DFT results

interfacial Ni in the Cu(111)/Ti-TiN(111) coincidence interface (Ti-terminated TiN) (Cu-site substitutional solute 1.1 Å off the interface plane, 1 solute per 0.66 nm², 4:3 surface-cell ratio, 30° in-plane rotation, TiN under -2.4% and -2.4% strain) was studied in r2SCAN (remark: not checked against measurements; an idealized interface, with no sites tried inside the TiN), where its solute binding energy relative to a substitutional site in bulk Cu, negative if bound equals -0.14 eV.
Within harmonic transition-state theory on rev-vdW-DF2, the elementary step Ta(CH₃O)(NH₃)(ad) → Ta(CH₃O)(ad) + NH₃(ad) on ε-TaN(10-11) terminated by N atoms (remark: this method missed its lab check on barriers) is found to have a log₁₀ of the forward rate constant kf (s⁻¹) at 200 °C of 6.4, a log₁₀ of the forward rate constant kf (s⁻¹) at 300 °C of 7.6, a log₁₀ of the forward rate constant kf (s⁻¹) at 400 °C of 8.4 and a log10 of the reverse rate coefficient in s⁻¹ per surface site at 300 °C, for unit coverages of the reacting species of 3.2.
Within HSE06 (relaxed in HSE06), O-vacancy defect in a-In-Ga-Zn-O of metal composition In:Ga:Zn = 1:4:1 (atomic) (N = 174 atoms, sample 1, EF − E_CBM = 0, with respect to ½O₂) (remark: a learned potential made the glass; not checked against measurements) is found to have a lowest defect formation energy over all sites, charge state +2 of 2.17 eV.
The reaction Ru(EtCp)2 → C14H17Ru* + H* (by C-H scission; Ru(EtCp)2 = bis(ethylcyclopentadienyl)ruthenium) at a full inhibitor layer of trichloro(propyl)silane (bound by Si(nPr)Cl3 → SiC3H7Cl* + 2 Cl*; 1.3 per nm²) on bare Ru(0001) (1.57 nm² cell, gas at 10 Pa) was studied in transition-state theory on optB88-vdW//r2SCAN+rVV10 (remark: not checked against measurements; from a constrained structure, not a true saddle; the inhibitors move aside, over an unknown barrier; with estimated vibrations), where its log10 of the net rate per site in s⁻¹ at 150 °C, ignoring competing reactions equals 4.2, its log10 of the net rate per site in s⁻¹ at 250 °C, ignoring competing reactions equals 4.1 and its log10 of the net rate per site in s⁻¹ at 350 °C, ignoring competing reactions equals 4.1.
Within ωB97X-D3(BJ), gaseous Hf(vinyl)4⁺ (doublet, rearranged, cation of: tetravinylhafnium) is found to have a zero-point energy correction of 4.608 eV.
An O atom (neighbours Ga at 1.86 Å (which has 4 O), Ga at 2.06 Å (4 O), In at 2.18 Å (6 O), In at 2.33 Å (6 O); 2.35 Å from the defect) at an O vacancy (charge 0; the missing O was bonded to 1 In and 2 Ga; nearest metals Ga at 1.6 Å, In at 1.7 Å, Ga at 2.4 Å, Zn at 2.6 Å and In at 3.4 Å) in a-In–Ga–Zn–O with cation ratio In:Ga:Zn = 3:1:1 (1 eV broadening, energies calibrated against the measured ZnO peak) was studied in r2SCAN with a full core hole (remark: such values missed their lab check; a learned potential made the glass), where its onset energy of the oxygen K-edge NEXAFS spectrum at the 0.25 Mb level equals 532.52 eV, its spectral centroid Ec of the oxygen K-edge absorption in the range 528 to 548 eV equals 538.22 eV, its O K-edge XANES peak energy (peak 1 of 2) equals 534.3 eV and its position of the 2nd of 2 oxygen K-edge absorption peaks equals 539.1 eV.
surface-bound SiF₄ on silicon-terminated TaSi₂(10-12) was studied in detailed balance with unit sticking on r2SCAN+rVV10//rev-vdW-DF2 (remark: the same calculation in rev-vdW-DF2 missed its lab check on binding energies), where its log10 of the rate constant for desorption in s⁻¹ at 200 °C equals 12.5, its log10 of the rate constant for desorption in s⁻¹ at 300 °C equals 12.8 and its log10 of the rate constant for desorption in s⁻¹ at 400 °C equals 12.9.
Tetrakis(dimethylamido)hafnium adsorbed on a full inhibitor layer of trimethoxy(phenyl)silane (bound by SiPh(OMe)3 + H* → SiC8H11O2* + CH4O; 2.5 per nm²), less one molecule per cell, on a-HfO₂ with an OH site density of 6.7 sites/nm² (surface cell area 1.19 nm²) was studied in r2SCAN+rVV10 (remark: one patch of a glass that a learned potential made; the reference layer relaxed to a lower form), where its minimum distance between hydrogen atoms of the molecule and surface hydrogen atoms equals 2.05 Å, its height of the precursor Hf atom above the topmost heavy atom of the undisturbed layer equals 0.2 Å and its net Bader charge on the adsorbed molecule equals 0.01 e.
Within r2SCAN, a Hf atom (bonded to 5 O at 1.97 to 2.29 Å and 1 F at 2.10 Å; bonded to the added F; 3.0 Å into the monoclinic HfO2(010) from the electrode's outer plane) at interstitial F (2.6 Å into the monoclinic HfO2(010) from the electrode's outer plane) in a stack of MIM structure with a monoclinic HfO₂(010) dielectric, TiN(001) electrodes and 3.7 × 10¹⁴ cm⁻² of excess O (remark: one small model of the interface; includes a wider rearrangement of the stack) is found to have a ground-state QTAIM charge of Hf of 2.72 e and an increase in electron population on the core-hole atom from states within about 1 eV of the Fermi energy of 0.27.
the gas-phase formation of ZrHF₃ and BH₂F from ZrF₄ and BH₃ via ligand exchange was studied in ωB97X-D3(BJ), where its molar reaction entropy ΔrS at T = 298 K and p = 1 bar equals 24.5 J/(mol K) and its zero-point energy correction to the reaction enthalpy equals 0.8 kJ/mol.
Within ωB97M(2)//PBE0-D3(BJ), the gas-phase reaction AsH2(OiPr) → AsH2 + OiPr (remark: not checked against measurements) is found to have a bond strength as the dissociation enthalpy at T = 298 K of 288.6 kJ/mol.
An O atom (bonded to 2 In, 1 Ga and 1 Zn; 2.79 Å from the defect) at an O vacancy (charge 0; the missing O was bonded to 3 In and 1 Ga; nearest metals Ga at 1.5 Å, In at 1.8 Å, In at 2.3 Å, In at 2.8 Å and In at 3.8 Å) in a-In–Ga–Zn–O with cation ratio In:Ga:Zn = 4:1:1 was studied in r2SCAN (remark: such values missed their lab check; a learned potential made the glass; the sign means little, as η is near 1), where its nuclear quadrupole coupling constant C_Q of ¹⁷O equals 2.25 MHz and its EFG asymmetry parameter η equals 0.93.
A vacancy on the O sublattice paired with interstitial H in alpha-quartz SiO₂ (charge 0, spin 1/2, about C1 symmetry, nucleus: O with 2 Si at 1.62 to 1.64 Å, 1.64 Å from the atom with the most spin) was studied in HSE06 (remark: this charge is never the stable one), where its ¹⁷O principal hyperfine coupling constant (smallest in magnitude) equals -37.3 MHz, its principal component of A(¹⁷O) with the second-largest magnitude equals -38.6 MHz, its ¹⁷O A-tensor eigenvalue of largest magnitude equals -74.0 MHz and its core correction A1c to the ¹⁷O Fermi-contact hyperfine coupling equals 8.71 MHz.
MoF₆ on clean Cu₂O(111) (non-dissociative adsorption, θ = 0.81 nm⁻²) was studied in RPBE-D3//r2SCAN+rVV10 (remark: not checked against measurements; partly dissociated, with a bond stretched by over 18%; the gap nearly closes, so it's sensitive to the cell and method; distant slab atoms move, so it may depend on the cell's size; the surface is metastable, as it has a lower form), where its adsorption energy (negative if bound) equals -1.60 eV.
Within rev-vdW-DF2, the band of the bend of GeH bonded to three Si (2 modes per cell) at the reacting site after the step SiH3CH3(g) → SiH2CH3* + H* (at neighbouring atoms of two dimers in one row (bare Ge and bare Ge)) on clean Si(001)-2×1 (2.4 nm² cell) (remark: not checked against measurements; the product may have lower forms) is found to have an integrated IR absorption intensity per cell, polarised along the surface normal of 0.0 km/mol.
complex formation in aqueous solution according to [Cu(H₂O)₄]⁺ + C₆H₅N₃ ⇄ [Cu(C₆H₅N₃)(H₂O)₂]⁺ + 2 H₂O (ligand, in any protonation state: benzotriazole) was studied in r2SCAN-D4/SMD//B3LYP-D4 with 12 explicit outer waters (remark: the same calculation in ωB97M-V/SMD missed its lab check; the method's mean absolute error on like measurements is 1.9 log units), where its decadic logarithm of the complexation constant at 25 °C equals 5.9.
Within transition-state theory on RPBE//r2SCAN+rVV10, the reaction AsH3(g) → AsH2* + H* (dissociative adsorption) at the two atoms of one dimer (bare Si and bare Si) on clean Si0.75Ge0.25(001)-2×1 (2.41 nm² cell) (remark: r2SCAN+rVV10 missed its lab check on barriers; one random arrangement of the alloy) is found to have a log10(rate/s⁻¹) per free site from the gas at 1 Torr, 400 °C of 0.8, a log10(rate/s⁻¹) per free site from the gas at 1 Torr, 600 °C of 1.2, a log10(rate/s⁻¹) per free site from the gas at 1 Torr, 800 °C of 1.5, a log10(rate/s⁻¹) per free site from the gas at 1 Torr, 1000 °C of 1.8, a log10 k_ads→TS (k in s⁻¹) at 400 °C of 8.8 and a log10 k_ads→TS (k in s⁻¹) at 600 °C of 9.6.
Mg on Zn's site next to interstitial O in InGaZnO4 (space group P2/m) (Ga and Zn ordered in rows, charge -2, atom: Ga with 5 O at 1.87 to 1.99 Å, 1.9 Å from the defect) was studied in HSE06 ΔSCF on r2SCAN geometries (remark: such values missed their lab check, which had only other elements), where its EB(Ga 2p) − EB(Ga 2p, perfect crystal) equals -1.04 eV.
Within r2SCAN+rVV10//rev-vdW-DF2, AlH2 adsorbed on Al-terminated θ-CuAl2(001) (remark: the same calculation in rev-vdW-DF2 missed its lab check) is found to have an E_form (ref. Al(s), H₂(g)) of -0.35 eV.
Within ωB97M-V/SMD//B3LYP-D4, the third transition state in the aqueous cleavage of the Ge-Si bond of Ge(OH)3-SiH3 (a cluster model of SiGe) by F⁻ (3 further explicit waters, etchant at 1 mol/L, associative path; at this point: H transfer) is found to have an IAO net charge q(Ge) of the central atom of 1.81 e and a leaving Si atom charge (IAO) of -0.11 e.
Within HSE06 on r2SCAN geometries, an O atom (neighbours Zn at 1.85 Å (which has 3 O), Zn at 1.89 Å (4 O), Zn at 1.89 Å (4 O); 3.14 Å from the defect) at interstitial H (charge 0; as H on metal; nearest metals Zn at 1.7 Å, Zn at 1.8 Å, Zn at 3.1 Å, Zn at 3.3 Å and Ga at 3.3 Å) in amorphous Ga-Zn oxide (Ga:Zn = 1:5) (remark: a learned potential made the glass; the structure isn't a minimum in HSE06; this form is never the stable one in HSE06) is found to have a ¹⁷O isotropic hyperfine coupling constant of -9.4 MHz, a smallest-magnitude ¹⁷O A-tensor principal component of 4.2 MHz, a principal value of A(¹⁷O) with the second-largest magnitude of 4.9 MHz and a ¹⁷O hyperfine tensor eigenvalue of greatest magnitude of -37.1 MHz.
Within PBE0-D3(BJ), the gas-phase reaction ZrCl3(StBu) → ZrCl3(SH) + Me2C=CH2 (remark: not checked against measurements) is found to have a ΔH^‡(298 K), single step of 153.6 kJ/mol and a ΔS‡ (298 K, 1 bar), one step of 21 J/(mol K).
Within r2SCAN+rVV10, the reaction HfCl4 → HfCl3* + Cl* at a full inhibitor layer of 1,2,4-triazole (bound by triazole → C2H3N3*; 2.7 per nm²) on clean W(110) (surface cell area 1.48 nm²) (remark: not checked against measurements) is found to have a ΔETS (vs. separated reactants) of -1.62 eV, a reaction barrier from the adsorbed state of 0.04 eV, a ΔETS = ETS(with inhibitor) − ETS(without inhibitor), best site on each surface of 1.40 eV and a reaction energy with the products still adsorbed, referenced to the separated reactants of -2.10 eV.
ZrO₂ (Pca2₁) (film orientation (001), biaxial strain -1%, domain state: single, tensor axes: 1 = long axis, 3 = P direction from the fluorite reference) was studied in r2SCAN+rVV10 (remark: not checked against measurements), where its elastic modulus C44 equals 90 GPa, its elastic modulus C55 equals 97 GPa and its elastic modulus C66 equals 138 GPa.
Within DD-PBE0, an O vacancy holding two H in amorphous In-Ga oxide (In:Ga = 1:1) (mean over sites) (remark: a learned potential made the glass; not checked against measurements) is found to have an E_CBM - E(2+/0) of -0.05 eV and a thermodynamic transition level ε(+2/0) measured downwards from the CBM, after any downhill hop in each charge state of -0.03 eV.
An As-for-O substitution in rhombohedral LiNbO₃ (space group R3c, #161) (under the most favourable growth conditions for the dopant, Δμ_As = 0 eV and Δμ_O = -3.46 eV relative to the elemental phases) was studied in r2SCAN with HSE06 band edges (remark: not checked against measurements), where its defect formation energy at the valence band maximum (q = +3) equals -6.33 eV, its defect formation energy at the valence band maximum (q = +2) equals -2.84 eV, its defect formation energy at the valence band maximum (q = +1) equals 0.45 eV, its defect formation energy at the valence band maximum (q = 0) equals 4.47 eV and its defect formation energy at the valence band maximum (q = -1) equals 8.07 eV.
Within harmonic transition-state theory on r2SCAN+rVV10//rev-vdW-DF2, the reaction Ir(chd)* + O* → Ir(cyclo[CH2CHCHCHCHCH])* + OH* on Ir(211) (chd: 1,3-cyclohexadiene) (remark: the same calculation in rev-vdW-DF2 missed its lab check on barriers) is found to have a log10 of the forward rate constant in s⁻¹ at 200 °C, per site at unit coverages of -2.2, a log10 of the forward rate constant in s⁻¹ at 300 °C, per site at unit coverages of 0.6, a log10 of the forward rate constant in s⁻¹ at 400 °C, per site at unit coverages of 2.6 and a log10 of the reverse rate coefficient in s⁻¹ per surface site at 300 °C, for unit coverages of the reacting species of -2.8.
Within HSE06, extra H atom at an interstitial site near the amorphous HfO₂/amorphous Al₂O₃ interface (z = 4.5 Å into a-HfO₂ (z = 0 at interface 2), nearest bonded atoms 1 O at q = +1 and 2 Hf at q = -1) (remark: one site in one model; not converged with the cell's size; this method missed its lab check) is found to have a (+1/-1) charge transition level above the VBM of amorphous HfO₂ of 3.44 eV, a trap depth below the conduction band of amorphous HfO₂, +1/-1 transition of 2.11 eV, a (+1/-1) charge transition level above the VBM of amorphous Al₂O₃ of 3.18 eV and a trap depth below the conduction band of amorphous Al₂O₃, +1/-1 transition of 2.26 eV.
The reaction Si-CH3 + HF → Si-F + CH4 of one molecule with one Si-CH3 bond in methyl-terminated OSG (SiCOH) with Me/Si = 1.0 (Si₂₂C₂₂O₃₃H₆₆ cell) (attack on Si bonded to 3 O and 1 C, cleaving one 1.85 Å bond to C that carries 3 H and 1 Si, at 110°, 110° and 113° to that bond, site chosen for low product energy) was studied in transition-state theory on r2SCAN+rVV10 (remark: not checked against measurements; the glass is a bond-switching model; no tunnelling or back reaction), where its log10(A/s⁻¹) at 900 °C (ZPE term included in A) equals 12.6.
Within PBE0-D3(BJ)//ωB97X-D3(BJ), gaseous AlMe2 (name: dimethylaluminium) is found to have an adiabatic ionisation energy of 6.20 eV.
Within RPBE on r2SCAN+rVV10 geometries, Ta single atom + V_S(top) in free-standing 1T-TiS₂ monolayer (remark: not checked against measurements; the atom pulls one of the sheet's from its place; a trap on the path costs more to leave; from below, a trap on the path costs more to leave; assumes that the spin changes freely) is found to have a top-to-bottom penetration barrier (Eb) from the as-landed adsorbed state of 1.32 eV and a through-sheet diffusion barrier from below, starting at the landing site of 0.98 eV.
TiRuSi (space group Ima2, #46) (r2SCAN-relaxed structure, c < a < b) was studied in PBEsol + Boltzmann transport with a constant mean free path (remark: the same calculation in r2SCAN missed its lab check; a component's sign depends on the scattering that is assumed; so anisotropic that a polycrystal's value can lie far from the mean), where its 295 K ordinary Hall coeff. (low field, B along a, − for electrons, + for holes) equals 1.87 ×10⁻¹⁰ m³/C, its ordinary RH at 295 K (H ∥ b, low-field limit, negative if electron-like) equals 5.30 ×10⁻¹⁰ m³/C, its low-field ordinary Hall coefficient RH at 295 K for B ∥ c equals -10.7 ×10⁻¹⁰ m³/C and its ordinary Hall effect (OHE) coefficient averaged over orientations at 295 K (weak field, negative for electrons) equals -1.17 ×10⁻¹⁰ m³/C.